Calculated properties

Crystal, System, Theory, Remark, E_B(N 1s) − E_B(N 1s of N bonded to 2 C and one Hf in gaseous TEMAH) [eV]
bare AlN(10-10), "N atom (bonded to 2 C and Hf, and to Al of the surface; one of 3 alike) of intact adsorbed Hf(NEtMe)4, coverage 0.59 per nm²", PBEsol ΔSCF on r²SCAN+rVV10 geometries, "not checked against measurements; partly dissociated, with a bond stretched by over 18%; at best metastable, as a reacted form is lower", 0.55